Calculated properties

formula, space group, case, method, remark, lattice thermal conductivity in its best direction at 400 K by the Boltzmann equation in r2SCAN+U [W/(m K)], mean lattice thermal conductivity with one isotope of each element at 400 K by the Boltzmann equation in r2SCAN+U [W/(m K)], lattice thermal conductivity along a at 400 K by the Boltzmann equation in r2SCAN+U [W/(m K)], lattice thermal conductivity along b at 400 K by the Boltzmann equation in r2SCAN+U [W/(m K)], lattice thermal conductivity along c at 400 K by the Boltzmann equation in r2SCAN+U [W/(m K)]
Sr2AgCu2V3O12, I41/a, temperature: 400, r²SCAN+U, without scattering by spins, 1.12, 1.05, 1.12, 1.12, 0.91